Calculated properties

Within r²SCAN+rVV10, Zr2S3Te (P3m1) (+1% biaxial strain in the (0001) plane, other dimensions held) is found to have a minimum optical phonon frequency ω_min at the Γ point (imaginary modes negative) of 25.02 cm^-1. Within r²SCAN, ordered CaS0.25Se0.75 (Cmmm) (-2.4% biaxial strain parallel to (001)) is found to have a computed lowest direct bandgap of 2.361 eV. SrAg5 (P6/mmm) was studied in r²SCAN, where its density of states within about 0.2 eV of the Fermi energy equals 0.395 states/eV per atom. TiNb2Al9 intermetallic (P-3m1) was studied in r²SCAN, where its density of states within about 0.4 eV of the Fermi energy equals 0.500 states/eV per atom, its G_VRH equals 77.74 GPa, its Hill-averaged Young's modulus equals 194.0 GPa, its highest Gamma-point phonon wavenumber of the calculated cell equals 360.0 cm^-1, its mixing energy relative to TiAl3 and NbAl3 in the Pm-3m structure equals -0.303 meV atom⁻¹ and its ν (Hill average) equals 0.248. Within vdW-DF-cx, the sodium copper sulfide NaCuS (P6_3/mmc) is found to have a me* of 0.14 m0. Within PBEsol, Mg3 S2 Se1 Te3 Zn3 (Cm) (uniaxial strain ε = +2% along [010]) is found to have a volume of 26.1 Å^3/atom. Within OFR2, In3 Sb1 Te2 (Immm) is found to have a density of states within about 0.2 eV of the Fermi energy of 0.301 states/eV per atom. SrMgZn3 intermetallic (I-4m2) was studied in BEEF-vdW, where its density of states within about 0.2 eV of the Fermi energy equals 0.548 states/eV per atom.